According to DFT (PBEsol), the Σ27 (552)[1-10] symmetric tilt grain boundary in bcc Mo (remark: not checked against measurements) has a W_sep of 4.54 J m-2.
At the DFT (PBEsol) level, the Σ13 (320)[001] symmetric tilt grain boundary in fcc Cu (remark: not checked against measurements) shows a W_sep of 3.16 J m-2.